DFT results

[DFT-r2SCAN] single N-for-O substitution in amorphous-phase InGaZnO4, O site with d(O–Ga) = 1.91 Å and d(O–In) = 2.14, 2.26, 2.33 Å in the defect-free cell (remark: a learned potential made the glass; not checked against measurements, and a related check on crystals missed; a single hole may be bound too weakly; one site in one model; the holes would rather be in the valence band): donor level (1+/0) below E_c = 1.40 eV, donor level (1+/0) above E_v = -0.01 eV
[DFT-r2SCAN] alpha-quartz SiO2 (space group P3221), Ga on Si's site next to P on Si's site, charge 0, atom: P with 4 O at 1.49 to 1.55 Å, part of the defect: P Bader charge q (ground state) = 3.84 e